gas-phase Cl₂ oxidative addition to Rh(Me-amd)(CO)₂ (product Rh(Me-amd)Cl₂(CO)₂), Me-amd: N,N'-dimethylacetamidinate / ωB97X-D3(BJ) (remark: a species has a lower, rearranged form; the path may end in a higher isomer of the product) / net atomic charge of Rh in the product from Hirshfeld population analysis 0.43 e